Simulation summary

[r2SCAN meta-GGA] amorphous In-Ga-Zn-O (In:Ga:Zn = 10:1:1), O atom (bonded to 1 In, 1 Ga and 1 Zn; to 3 In and 1 Zn without the defect; 2.58 Å from the defect) at an O vacancy (charge +2; the missing O was bonded to 2 In and 1 Ga; nearest metals Ga at 1.3 Å, In at 2.4 Å, In at 2.5 Å, Zn at 2.9 Å and In at 3.3 Å) (remark: not checked against measurements; a learned potential made the glass; includes a lasting rearrangement of the glass; without the cell's charged background, about 0.2 eV higher per unit of positive charge; with the core hole its sign may differ): initial-state O 1s binding-energy shift (relative to its element's mean in the defect-free film) = -0.29 eV, initial-state O 1s binding-energy shift (relative to the same atom without the defect) = -0.02 eV
[r2SCAN meta-GGA] amorphous In-Zn oxide (In:Zn = 2:1), O atom (bonded to 3 In and 1 Zn; 2.87 Å from the defect) at an O vacancy (charge +2; the missing O was bonded to 2 In and 2 Zn; nearest metals Zn at 2.1 Å, In at 2.4 Å, Zn at 2.5 Å, In at 2.7 Å and In at 3.2 Å) (remark: not checked against measurements; a learned potential made the glass; without the cell's charged background, about 0.2 eV higher per unit of positive charge; with the core hole its sign may differ): initial-state O 1s binding-energy shift (relative to its element's mean in the defect-free film) = 0.49 eV, initial-state O 1s binding-energy shift (relative to the same atom without the defect) = 0.56 eV
[r2SCAN meta-GGA] amorphous In-Ga-O with In:Ga = 3:1, O atom (bonded to 3 In and 1 Ga; 3.44 Å from the defect) at interstitial H (charge -1; as a hydroxyl; nearest metals Ga at 2.7 Å, Ga at 2.7 Å, In at 2.8 Å, In at 2.8 Å and Ga at 3.2 Å) (remark: not checked against measurements; a learned potential made the glass; metals trap two of the electrons, and in HSE06 such forms are almost never as stable as charge +1; includes a lasting rearrangement of the glass; without the cell's charged background, about 0.2 eV higher per unit of positive charge; with the core hole its sign may differ): initial-state O 1s binding-energy shift (relative to its element's mean in the defect-free film) = -0.52 eV, initial-state O 1s binding-energy shift (relative to the same atom without the defect) = -0.52 eV
[r2SCAN meta-GGA] amorphous In-Zn-O with In:Zn = 5:1, O atom (bonded to 3 In and 1 Zn; to 4 In without the defect; 3.19 Å from the defect) at an O vacancy holding two H (charge 0; as two H on metals; the missing O was bonded to 3 In; nearest metals In at 1.8 Å, In at 2.3 Å, In at 2.4 Å, In at 3.1 Å and In at 3.3 Å) (remark: not checked against measurements; a learned potential made the glass; with the core hole its sign may differ): initial-state O 1s binding-energy shift (relative to its element's mean in the defect-free film) = 0.23 eV, initial-state O 1s binding-energy shift (relative to the same atom without the defect) = -0.06 eV
[r2SCAN meta-GGA] non-crystalline Ga2O3, O atom (bonded to 3 Ga; 3.17 Å from the defect) at interstitial H (charge +1; as a hydroxyl; nearest metals Ga at 2.4 Å, Ga at 2.4 Å, Ga at 2.8 Å, Ga at 3.0 Å and Ga at 3.3 Å) (remark: not checked against measurements; a learned potential made the glass; without the cell's charged background, about 0.2 eV higher per unit of positive charge; with the core hole its sign may differ): initial-state O 1s binding-energy shift (relative to its element's mean in the defect-free film) = 0.30 eV, initial-state O 1s binding-energy shift (relative to the same atom without the defect) = 0.21 eV
[r2SCAN meta-GGA] amorphous In-Ga-Zn-O (In:Ga:Zn = 2:1:1), O atom (neighbours Ga at 1.84 Å (which has 4 O), In at 2.15 Å (5 O), In at 2.16 Å (6 O); 3.11 Å from the defect) at an O vacancy with one H 2.1 Å away (charge -1; as H on metal; the missing O was bonded to 2 In and 1 Ga; the metals nearest to the vacant site are Ga at 1.5 Å, In at 1.7 Å, In at 2.3 Å, Ga at 3.8 Å and In at 3.9 Å) (remark: not checked against measurements; a learned potential made the glass; metals trap two of the electrons, and in HSE06 such forms are almost never as stable as charge +1; without the cell's charged background, about 0.2 eV higher per unit of positive charge; with the core hole its sign may differ): initial-state O 1s binding-energy shift (relative to its element's mean in the defect-free film) = -0.20 eV, initial-state O 1s binding-energy shift (relative to the same atom without the defect) = -0.37 eV
[r2SCAN meta-GGA] amorphous In-Ga-Zn oxide (In:Ga:Zn = 2:3:1), O atom (bonded to 2 In and 2 Zn; 2.91 Å from the defect) at an O vacancy (charge 0; the missing O was bonded to 3 In; nearest metals In at 1.8 Å, In at 2.0 Å, In at 2.5 Å, Zn at 3.4 Å and Ga at 3.5 Å) (remark: not checked against measurements; a learned potential made the glass; with the core hole its sign may differ): initial-state O 1s binding-energy shift (relative to its element's mean in the defect-free film) = -0.10 eV, initial-state O 1s binding-energy shift (relative to the same atom without the defect) = 0.31 eV
[r2SCAN meta-GGA] amorphous Ga-Zn-O with Ga:Zn = 1:5, O atom (bonded to 4 Zn; 3.13 Å from the defect) at an O vacancy holding one H (charge +1; as H on metal; the missing O was bonded to 1 Ga and 2 Zn; nearest metals Ga at 1.7 Å, Zn at 1.9 Å, Zn at 2.1 Å, Ga at 3.2 Å and Zn at 3.2 Å) (remark: not checked against measurements; a learned potential made the glass; without the cell's charged background, about 0.2 eV higher per unit of positive charge; with the core hole its sign may differ): initial-state O 1s binding-energy shift (relative to its element's mean in the defect-free film) = 0.79 eV, initial-state O 1s binding-energy shift (relative to the same atom without the defect) = 0.12 eV
[r2SCAN meta-GGA] amorphous In-Zn-O with In:Zn = 1:3, O atom (bonded to 1 In and 3 Zn; 3.55 Å from the defect) at an O vacancy (charge 0; the missing O was bonded to 2 In and 1 Zn; nearest metals Zn at 1.2 Å, In at 1.9 Å, In at 2.1 Å, Zn at 3.2 Å and Zn at 3.4 Å) (remark: not checked against measurements; a learned potential made the glass; with the core hole its sign may differ): initial-state O 1s binding-energy shift (relative to its element's mean in the defect-free film) = -0.04 eV, initial-state O 1s binding-energy shift (relative to the same atom without the defect) = -0.01 eV
[r2SCAN meta-GGA] non-crystalline In2O3, O atom (bonded to 4 In; 4.00 Å from the defect) at interstitial H (charge -1; as H on metal; nearest metals In at 1.8 Å, In at 2.0 Å, In at 3.1 Å, In at 3.2 Å and In at 3.2 Å) (remark: not checked against measurements; a learned potential made the glass; usually not the lowest form at this charge; without the cell's charged background, about 0.2 eV higher per unit of positive charge; with the core hole its sign may differ): initial-state O 1s binding-energy shift (relative to its element's mean in the defect-free film) = 0.10 eV, initial-state O 1s binding-energy shift (relative to the same atom without the defect) = -0.04 eV
[r2SCAN meta-GGA] a-InGaZnO4 (cooling rate 3 K/ps), O atom (bonded to 1 In and 2 Ga; 2.89 Å from the defect) at an O vacancy holding one H (charge -1; as H on metal; the missing O was bonded to 1 In, 1 Ga and 1 Zn; nearest metals Zn at 1.7 Å, In at 2.0 Å, Ga at 2.6 Å, Ga at 3.4 Å and Ga at 3.6 Å) (remark: not checked against measurements; a learned potential made the glass; metals trap two of the electrons, and in HSE06 such forms are almost never as stable as charge +1; without the cell's charged background, about 0.2 eV higher per unit of positive charge; with the core hole its sign may differ): initial-state O 1s binding-energy shift (relative to its element's mean in the defect-free film) = 0.27 eV, initial-state O 1s binding-energy shift (relative to the same atom without the defect) = -0.23 eV
[r2SCAN meta-GGA] amorphous In-Ga-Zn oxide (In:Ga:Zn = 1:3:6), O atom (bonded to 1 In and 3 Zn; 2.84 Å from the defect) at an O vacancy (charge +2; the missing O was bonded to 1 In and 3 Zn; nearest metals Zn at 2.0 Å, Zn at 2.0 Å, In at 2.4 Å, Zn at 2.5 Å and Zn at 2.9 Å) (remark: not checked against measurements; a learned potential made the glass; without the cell's charged background, about 0.2 eV higher per unit of positive charge; with the core hole its sign may differ): initial-state O 1s binding-energy shift (relative to its element's mean in the defect-free film) = 0.16 eV, initial-state O 1s binding-energy shift (relative to the same atom without the defect) = 0.01 eV
[r2SCAN meta-GGA] amorphous In-Ga-Zn-O (In:Ga:Zn = 1:3:2), O atom (bonded to 1 In, 1 Ga and 1 Zn; 3.71 Å from the defect) at an O vacancy (charge 0; the missing O was bonded to 1 In, 2 Ga and 1 Zn; nearest metals In at 1.6 Å, Ga at 2.0 Å, Zn at 2.1 Å, Ga at 2.2 Å and Zn at 3.6 Å) (remark: not checked against measurements; a learned potential made the glass; with the core hole its sign may differ): initial-state O 1s binding-energy shift (relative to its element's mean in the defect-free film) = -0.67 eV, initial-state O 1s binding-energy shift (relative to the same atom without the defect) = -0.10 eV
[r2SCAN meta-GGA] amorphous In-Zn-O with In:Zn = 1:2, O atom (neighbours Zn at 1.99 Å (which has 4 O), Zn at 2.02 Å (3 O), In at 2.08 Å (4 O), Zn at 2.20 Å (4 O); 2.52 Å from the defect) at an O vacancy holding one H (charge +1; as H on metal; the missing O was bonded to 1 In and 3 Zn; nearest metals Zn at 1.7 Å, In at 1.9 Å, Zn at 2.2 Å, Zn at 2.7 Å and In at 3.3 Å) (remark: not checked against measurements; a learned potential made the glass; without the cell's charged background, about 0.2 eV higher per unit of positive charge; with the core hole its sign may differ): initial-state O 1s binding-energy shift (relative to its element's mean in the defect-free film) = 0.39 eV, initial-state O 1s binding-energy shift (relative to the same atom without the defect) = 0.42 eV
[r2SCAN meta-GGA] amorphous In-Ga-Zn-O (In:Ga:Zn = 4:2:3), O atom (bonded to 2 In and 2 Zn; 3.68 Å from the defect) at an O vacancy (charge +2; the missing O was bonded to 1 In, 1 Ga and 1 Zn; nearest metals In at 2.3 Å, Zn at 2.7 Å, Zn at 2.7 Å, Ga at 3.2 Å and Ga at 3.4 Å) (remark: not checked against measurements; a learned potential made the glass; includes a lasting rearrangement of the glass; without the cell's charged background, about 0.2 eV higher per unit of positive charge; with the core hole its sign may differ): initial-state O 1s binding-energy shift (relative to its element's mean in the defect-free film) = -0.01 eV, initial-state O 1s binding-energy shift (relative to the same atom without the defect) = -0.06 eV
[r2SCAN meta-GGA] amorphous In-Ga-Zn oxide (In:Ga:Zn = 1:1:2), O atom (bonded to 1 Ga and 2 Zn; 3.65 Å from the defect) at an O vacancy holding one H (charge +1; as H on metal; the missing O was bonded to 1 Ga and 2 Zn; nearest metals Ga at 1.9 Å, Zn at 1.9 Å, Zn at 2.5 Å, Ga at 3.3 Å and Zn at 3.4 Å) (remark: not checked against measurements; a learned potential made the glass; without the cell's charged background, about 0.2 eV higher per unit of positive charge; with the core hole its sign may differ): initial-state O 1s binding-energy shift (relative to its element's mean in the defect-free film) = -0.26 eV, initial-state O 1s binding-energy shift (relative to the same atom without the defect) = 0.08 eV
[r2SCAN meta-GGA] amorphous Ga-Zn-O with Ga:Zn = 5:1, O atom (bonded to 3 Ga; 3.30 Å from the defect) at an O vacancy (charge 0; the missing O was bonded to 3 Ga and 1 Zn; nearest metals Ga at 1.4 Å, Ga at 1.8 Å, Zn at 2.6 Å, Ga at 2.8 Å and Ga at 3.5 Å) (remark: not checked against measurements; a learned potential made the glass; includes a lasting rearrangement of the glass; with the core hole its sign may differ): initial-state O 1s binding-energy shift (relative to its element's mean in the defect-free film) = -0.12 eV, initial-state O 1s binding-energy shift (relative to the same atom without the defect) = -0.31 eV
[r2SCAN meta-GGA] amorphous In-Ga-O with In:Ga = 2:1, O atom (bonded to 3 In and 1 Ga; to 2 In and 1 Ga without the defect; 2.85 Å from the defect) at interstitial H (charge -1; as H on metal; nearest metals In at 1.8 Å, Ga at 2.5 Å, Ga at 2.8 Å, Ga at 2.9 Å and Ga at 3.0 Å) (remark: not checked against measurements; a learned potential made the glass; usually not the lowest form at this charge; includes a lasting rearrangement of the glass; without the cell's charged background, about 0.2 eV higher per unit of positive charge; with the core hole its sign may differ): initial-state O 1s binding-energy shift (relative to its element's mean in the defect-free film) = 0.72 eV, initial-state O 1s binding-energy shift (relative to the same atom without the defect) = 0.16 eV
[r2SCAN meta-GGA] amorphous In-Ga-Zn-O (In:Ga:Zn = 5:1:6), O atom (bonded to 1 In and 3 Zn; 2.95 Å from the defect) at interstitial H (charge -1; as H on metal; nearest metals Zn at 1.7 Å, Zn at 1.8 Å, Zn at 2.9 Å, Zn at 2.9 Å and In at 3.1 Å) (remark: not checked against measurements; a learned potential made the glass; usually not the lowest form at this charge; without the cell's charged background, about 0.2 eV higher per unit of positive charge; with the core hole its sign may differ): initial-state O 1s binding-energy shift (relative to its element's mean in the defect-free film) = -0.14 eV, initial-state O 1s binding-energy shift (relative to the same atom without the defect) = -0.07 eV
[r2SCAN meta-GGA] amorphous In-Ga-Zn-O (In:Ga:Zn = 3:2:1), O atom (bonded to 3 In and 1 Ga; 2.79 Å from the defect) at an O vacancy holding one H (charge +1; as H on metal; the missing O was bonded to 1 In, 1 Ga and 1 Zn; nearest metals Ga at 1.7 Å, In at 2.0 Å, Zn at 3.2 Å, Ga at 3.2 Å and In at 3.7 Å) (remark: not checked against measurements; a learned potential made the glass; includes a lasting rearrangement of the glass; without the cell's charged background, about 0.2 eV higher per unit of positive charge; with the core hole its sign may differ): initial-state O 1s binding-energy shift (relative to its element's mean in the defect-free film) = 0.14 eV, initial-state O 1s binding-energy shift (relative to the same atom without the defect) = -0.41 eV
[r2SCAN meta-GGA] amorphous In-Ga-O with In:Ga = 1:2, O atom (bonded to 2 In and 1 Ga; 3.94 Å from the defect) at interstitial H (charge +1; as a hydroxyl; nearest metals In at 2.5 Å, In at 2.5 Å, In at 2.7 Å, Ga at 2.7 Å and Ga at 2.7 Å) (remark: not checked against measurements; a learned potential made the glass; without the cell's charged background, about 0.2 eV higher per unit of positive charge; with the core hole its sign may differ): initial-state O 1s binding-energy shift (relative to its element's mean in the defect-free film) = -0.48 eV, initial-state O 1s binding-energy shift (relative to the same atom without the defect) = -0.08 eV
[r2SCAN meta-GGA] amorphous In-Ga-Zn-O (In:Ga:Zn = 2:1:3), O atom (bonded to 2 Ga and 2 Zn; 3.99 Å from the defect) at an O vacancy holding one H (charge -1; as H on metal; the missing O was bonded to 2 In, 1 Ga and 1 Zn; nearest metals In at 1.8 Å, In at 2.2 Å, Ga at 2.4 Å, Zn at 2.8 Å and Zn at 3.4 Å) (remark: not checked against measurements; a learned potential made the glass; it may ionize in a larger cell; metals trap two of the electrons, and in HSE06 such forms are almost never as stable as charge +1; includes a lasting rearrangement of the glass; without the cell's charged background, about 0.2 eV higher per unit of positive charge; with the core hole its sign may differ): initial-state O 1s binding-energy shift (relative to its element's mean in the defect-free film) = 0.38 eV, initial-state O 1s binding-energy shift (relative to the same atom without the defect) = -0.19 eV
[r2SCAN meta-GGA] amorphous Ga-Zn-O with Ga:Zn = 1:1, O atom (bonded to 1 Ga and 3 Zn; to 1 Ga and 2 Zn without the defect; 3.88 Å from the defect) at an O vacancy holding one H (charge -1; as H on metal; the missing O was bonded to 2 Ga and 1 Zn; nearest metals Ga at 1.7 Å, Ga at 2.0 Å, Zn at 2.2 Å, Ga at 3.6 Å and Ga at 3.6 Å) (remark: not checked against measurements; a learned potential made the glass; metals trap two of the electrons; without the cell's charged background, about 0.2 eV higher per unit of positive charge; with the core hole its sign may differ): initial-state O 1s binding-energy shift (relative to its element's mean in the defect-free film) = 0.35 eV, initial-state O 1s binding-energy shift (relative to the same atom without the defect) = 0.41 eV
[r2SCAN meta-GGA] amorphous In-Zn-O with In:Zn = 1:5, O atom (bonded to 1 In and 3 Zn; 3.03 Å from the defect) at interstitial H (charge -1; as H on metal; nearest metals Zn at 1.7 Å, Zn at 1.7 Å, Zn at 1.9 Å, Zn at 3.1 Å and Zn at 3.2 Å) (remark: not checked against measurements; a learned potential made the glass; usually not the lowest form at this charge; without the cell's charged background, about 0.2 eV higher per unit of positive charge; with the core hole its sign may differ): initial-state O 1s binding-energy shift (relative to its element's mean in the defect-free film) = 0.12 eV, initial-state O 1s binding-energy shift (relative to the same atom without the defect) = 0.20 eV
[r2SCAN meta-GGA] amorphous Ga-Zn-O with Ga:Zn = 2:1, O atom (bonded to 3 Ga; 2.98 Å from the defect) at an O vacancy (charge +2; the missing O was bonded to 3 Ga; nearest metals Ga at 2.0 Å, Ga at 2.5 Å, Ga at 3.1 Å, Ga at 3.5 Å and Ga at 3.5 Å) (remark: not checked against measurements; a learned potential made the glass; without the cell's charged background, about 0.2 eV higher per unit of positive charge; with the core hole its sign may differ): initial-state O 1s binding-energy shift (relative to its element's mean in the defect-free film) = 0.58 eV, initial-state O 1s binding-energy shift (relative to the same atom without the defect) = -0.11 eV
[r2SCAN meta-GGA] amorphous In-Ga-Zn-O (In:Ga:Zn = 2:1:2), O atom (bonded to 2 In and 1 Zn; 3.15 Å from the defect) at an O vacancy holding one H (charge -1; as H on metal; the missing O was bonded to 1 In, 1 Ga and 1 Zn; nearest metals Ga at 1.8 Å, Zn at 1.9 Å, Zn at 2.5 Å, In at 2.7 Å and Ga at 3.6 Å) (remark: not checked against measurements; a learned potential made the glass; it may ionize in a larger cell; metals trap two of the electrons, and in HSE06 such forms are almost never as stable as charge +1; without the cell's charged background, about 0.2 eV higher per unit of positive charge; with the core hole its sign may differ): initial-state O 1s binding-energy shift (relative to its element's mean in the defect-free film) = -0.46 eV, initial-state O 1s binding-energy shift (relative to the same atom without the defect) = -0.16 eV
[r2SCAN meta-GGA] amorphous In-Ga-Zn-O (In:Ga:Zn = 3:1:1), O atom (neighbours Zn at 2.02 Å (which has 5 O), In at 2.18 Å (6 O), In at 2.25 Å (6 O), In at 2.25 Å (6 O)), sample 7, generated by quenching, no defect introduced (remark: not checked against measurements; a learned potential made the glass): initial-state O 1s binding-energy shift (relative to its element's mean in the defect-free film) = -0.10 eV
[r2SCAN meta-GGA] amorphous In-Zn oxide (In:Zn = 1:1), O atom (bonded to 1 In and 3 Zn; 3.87 Å from the defect) at an O vacancy with one H 2.0 Å away (charge -1; as H on metal; the missing O was bonded to 3 In and 1 Zn; the metals nearest to the vacant site are Zn at 1.5 Å, In at 2.0 Å, In at 2.3 Å, In at 2.8 Å and In at 3.0 Å) (remark: not checked against measurements; a learned potential made the glass; it may ionize in a larger cell; metals trap two of the electrons, and in HSE06 such forms are almost never as stable as charge +1; without the cell's charged background, about 0.2 eV higher per unit of positive charge; with the core hole its sign may differ): initial-state O 1s binding-energy shift (relative to its element's mean in the defect-free film) = 0.05 eV, initial-state O 1s binding-energy shift (relative to the same atom without the defect) = -0.06 eV
[r2SCAN meta-GGA] amorphous In-Ga-Zn-O (In:Ga:Zn = 1:4:1), O atom (bonded to 1 In and 3 Ga; 2.94 Å from the defect) at an O vacancy (charge 0; the missing O was bonded to 3 Ga and 1 Zn; nearest metals Ga at 1.4 Å, Ga at 1.8 Å, Ga at 2.4 Å, Zn at 2.5 Å and Ga at 3.7 Å) (remark: not checked against measurements; a learned potential made the glass; with the core hole its sign may differ): initial-state O 1s binding-energy shift (relative to its element's mean in the defect-free film) = -0.29 eV, initial-state O 1s binding-energy shift (relative to the same atom without the defect) = -0.18 eV
[r2SCAN meta-GGA] amorphous In-Ga-Zn-O (In:Ga:Zn = 1:2:1), O atom (bonded to 2 Ga and 1 Zn; 2.65 Å from the defect) at an O vacancy (charge +2; the missing O was bonded to 1 In and 2 Ga; nearest metals Ga at 2.0 Å, In at 2.4 Å, Ga at 3.0 Å, Ga at 3.1 Å and Ga at 3.2 Å) (remark: not checked against measurements; a learned potential made the glass; without the cell's charged background, about 0.2 eV higher per unit of positive charge; with the core hole its sign may differ): initial-state O 1s binding-energy shift (relative to its element's mean in the defect-free film) = 0.52 eV, initial-state O 1s binding-energy shift (relative to the same atom without the defect) = 0.26 eV
[r2SCAN meta-GGA] amorphous In-Ga-O with In:Ga = 1:5, O atom (bonded to 1 In and 2 Ga; 3.39 Å from the defect) (the lower in shift of 2 such) at interstitial H (charge -1; as a hydroxyl; nearest metals Ga at 2.6 Å, Ga at 2.6 Å, Ga at 2.7 Å, Ga at 2.8 Å and Ga at 3.0 Å) (remark: not checked against measurements; a learned potential made the glass; metals trap two of the electrons, and in HSE06 such forms are almost never as stable as charge +1; includes a lasting rearrangement of the glass; without the cell's charged background, about 0.2 eV higher per unit of positive charge; with the core hole its sign may differ): initial-state O 1s binding-energy shift (relative to its element's mean in the defect-free film) = -0.31 eV, initial-state O 1s binding-energy shift (relative to the same atom without the defect) = 0.26 eV